DFT results

Crystal; Space group; Case; Theory; Remark; Result; measured
antifluorite Na2Se; Fm-3m; (110) surface, 19.4 Å film; HSE06@PBE; -; ionisation energy 5.28 eV; -
GeSc₂Te₂S₂; #119; -; MACE-MPA-0 (machine-learned potential); doubtful: the cell and its end members may not have kept one structure; ΔE_mix vs. I4̄m2 GeSc₂Te₄ and I4̄m2 GeSc₂S₄ 141.8 meV per atom; -
ilmenite-type MgGeO3; R-3; (0001) surface, 18.3 Å film; GGA-PBEsol; -; EA 2.02 eV; -
LaBr₂Cl; #6; substitutional Ca on the La site (Ca_La) (next to 7 Br and 2 Cl), 25% Ca; GGA-PBEsol; doubtful: the moment doesn't fit the electron count, so bands are partly filled on this k-mesh; "M_tot per cell 0.879 μ_B; maximum local spin moment 0.218 μ_B"; -
CdCoCl₄; #12; sheet, 2 layers; rev-vdW-DF2; -; maximum local spin moment 2.497 μ_B; -
WSSe; -; neutral S-on-W antisite in a sheet, 36-atom cell; revPBE; doubtful; "M_tot per cell 0.494 μ_B; maximum local spin moment 0.034 μ_B"; -
LiAuS; #70; neutral vacant Li site (Va_Li), 24-atom cell, from the pure elements; GGA-PBE; -; ΔEf 2.65 eV; -
AuPTeI; Pmc21; -; GGA-PBE; -; formation energy per atom -0.01 eV per atom; -
Sr-122 (SrFe₂As₂); #139; (1 0 1) face, 3.8 Å film; GGA-PBE; doubtful; calculated band gap Eg 0.23 eV; -
SnMgO₂; #39; sheet, 1 layer; rev-vdW-DF2; -; average electron effective mass 0.70 m0; -
(1 0 1)-oriented TiV₄Si₃ surface; #140; 4.2 Å film; r²SCAN; -; WF 4.25 eV; -
TiTaC₂; #123; neutral vacant C site (Va_C) (next to 2 Ta and 4 Ti), 32-atom cell; GGA-PBE; -; electronic DOS in a window of about ±0.4 eV centered on the Fermi energy 0.294 states/eV per atom; -
NiCu; P-6m2; (11-20) surface, 3.7 Å film; GGA-PBE; -; surface formation energy 1.96 J m⁻²; -
Mg₅AlZn₂; #38; -; GGA-PBE; -; cell volume per atom 19.5 Å³ per atom; -
Cd3ZnSe4; Cm; (010) surface, 4.2 Å film; rSCAN; -; EA 3.59 eV; -
(0001)-oriented α-quartz silica surface; #152; 7.4 Å film; GGA-PBE; -; surface formation energy 2.17 J m⁻²; SiO2 (quartz, P3121): mean surface energy 0.78 J/m² (powder)
(0 1 0)-oriented β-silver telluride surface; -; 4.4 Å film; GGA-PBEsol; -; EA 3.99 eV; -
Ta₅NbC₃N₃; #38; -; PET-OMAD-S (machine-learned potential); without LO-TO splitting; maximum zone-center phonon frequency (no LO-TO splitting) 771 cm^-1; -
SnSiGe; Cm; (010) surface, 4.2 Å film, hydrogen-capped; r²SCAN; doubtful: it includes the strain energy of another functional's geometry; E_surf with the bulk solid and H₂ molecules as reference states 0.281 J m⁻²; -
Fe3NiB2; Fmm2; -; GGA-PBEsol; -; formation energy per atom -0.34 eV per atom; -
Co2GaAs; -; (001) film, about 9 Å thick (on the ordered crystal's own axes); GGA-PBE; doubtful; WF 4.50 eV; -
(0 1 0)-oriented Hf₂VCN₂ surface; #44; 6.6 Å film; GGA-PBEsol; doubtful; maximum local spin moment 0.980 μ_B; -
HfSnSO3; Cm; -; GGA-PBE; -; formation energy per atom -2.02 eV per atom; -
(0 1 0)-oriented Nb₄CN surface; #11; 9.3 Å film; GGA-PBEsol; -; surface formation energy 3.14 J m⁻²; -
(112̄0)-oriented WC-type niobium nitride surface; #187; 7.4 Å film; GGA-PBE; -; "mean nearest-neighbour distance 2.149 angstrom; z_max − z_min of the slab's atomic positions 5.729 angstrom; minimum atomic pair distance r_min 2.057 angstrom"; -
BST50 (BaSrTi₂O₆); #123; -; GGA-PBE; -; cell volume per atom 12.6 Å³ per atom; -
Ga4TeSe3; -; sheet; PBE+D3(BJ); doubtful; EA 3.88 eV; -
NbSSe; #160; sheet, 2 layers; MS2; doubtful; WF 5.75 eV; -
Ti₂GeSi₃; #3; substitutional Nb on the Ti site (Nb_Ti) (next to 2 Ge and 8 Si), 6.25% Nb; GGA-PBEsol; -; electronic DOS in a window of about ±0.4 eV centered on the Fermi energy 0.327 states/eV per atom; -
TlGaSeTe; #160; sheet, 3 layers; PBE+D3(BJ); -; "mean nearest-neighbour distance 2.657 angstrom; thickness t measured between outermost atomic centres 21.91 angstrom; average layer-to-layer distance 8.312 angstrom"; -
(1 1 0)-oriented IrCuAl₂ surface; #123; 12.6 Å film; PET-MAD-S 1.6 (machine-learned potential); -; surface formation energy 1.66 J m⁻²; -
Na₆S₂O₈FCl; #225; substitutional Pb on the Na site (Pb_Na), 1 in 12; HSE03; -; calculated gap between the highest occupied and lowest unoccupied levels 0.000 eV; -